Calculated properties

monoclinic Y2MoO6, interstitial vanadium atom by r²SCAN, against HSE06's band edges -> defect's deepest level, from the nearer band edge 1.43 eV
Sc2FeAl8 (space group #123) by DFT (r2SCAN) -> largest atomic moment 1.54 μB, magnetisation 0.00 T, size of the spin polarisation at Fermi level 0.00 %, lead of parallel spins over the best other order -92 meV per magnetic atom
PrCu4Ag (space group F-43m) by DFT (r2SCAN) -> bulk modulus 109 GPa
CuV16Si7O56 (space group #148) by DFT (r2SCAN) -> computed band gap 0.00 eV